HSE06 gives K2LiBO3 in C2 a calculated least direct gap of 5.55 eV.
r2SCAN predicts that SrSc2ThO6 in Pmc2_1 has an energy of formation of -3.79 eV per atom.
r2SCAN+U predicts that Li2Fe4O7 in P-1 has a density of 4.53 g/cm³ and an energy above competing phases of 59 meV/atom.
r2SCAN gives DyRhBi in Pnma (remark: 4f levels left out) a calculated band gap of 0.00 eV.
r2SCAN+rVV10 gives EuSO4 in I-42m a calculated band gap of 1.35 eV.
r2SCAN gives TlCoMn2O6 in P-31m a volume of 13.8 Å³ per atom.
r2SCAN+rVV10 gives BaAuBr in Pnma a density of 7.60 g/cm³, an energy above competing phases of 213 meV/atom and a cohesive energy of 3.96 eV/atom.
r2SCAN+rVV10 gives K2SeAt6 in P4/mnc a net moment of 0.00 μB per atom.